First-principles data

HSE06 predicts that BeZn2Si3N6 (space group Pna2_1) has a net magnetic moment μ of 0.00 μB per atom.
r2SCAN gives BeMg2SiB2C2 (space group P3m1) a net magnetic moment μ of 0.00 μB per atom.